formula & case & method & Ru-O bond length in the transition state (breaking bond) [Å] & magnitude of the TS imaginary frequency with the slab atoms held fixed [1/cm] & Q_ads^TS (Bader, net) [e] & ZPE difference between transition state and initial state [eV] \\
\hline
dissociation of adsorbed RuOF4 into adsorbed RuF4 and O on O-precovered Ru(0001) (9.8 O atoms per nm²) & supercell area of 1.02 nm² & rev-vdW-DF2 & 2.48 & 196 & -1.53 & -0.02 \\